DFT results

compound; case; method; remark; result
N on O's site with added H near the interface of amorphous Al2O3 on amorphous InGaZnO4; 2.7 Å into the amorphous InGaZnO4 from interface 2; TASK; "one site in one model; the glass itself may hold the carrier; includes a wider rearrangement of the stack; an unsure charge correction; its depth differs with its charge; the same calculation in HSE06 missed its lab check"; +4/+3 CTL referenced to the VBM of amorphous InGaZnO4 0.61 eV
near-interfacial V_O in model 2 of an amorphous SiO2/InGaZnO4 bilayer, both layers amorphous; 5.2 Å into the amorphous InGaZnO4 from interface 1, at a site bonded to 1 Ga + 1 In + 2 Zn; r2SCAN; "one site in one model; one charge is only metastable; the glass itself may hold the carrier; a nearby site is lower; a lower state of another sort isn't counted; not converged with the cell's size; a lower structure may be missing; the same calculation in HSE06 missed its lab check"; "+2/+1 CTL referenced to the VBM of amorphous InGaZnO4 2.20 eV; +2/0 CTL referenced to the VBM of amorphous InGaZnO4 1.68 eV"
an O vacancy near the interface of amorphous HfO2 on amorphous InGaZnO4; 2.7 Å into the amorphous InGaZnO4 from interface 1, at a site bonded to 1 Ga + 1 In + 1 Zn; HSE06; "one site in one model; a metastable level; the glass itself may hold the carrier; this method missed its lab check"; "+1/0 CTL referenced to the VBM of amorphous InGaZnO4 2.45 eV; EC − Et (+1/0, a-InGaZnO4) 0.17 eV; +1/0 CTL referenced to the VBM of amorphous HfO2 2.20 eV; EC − Et (+1/0, a-HfO2) 3.35 eV"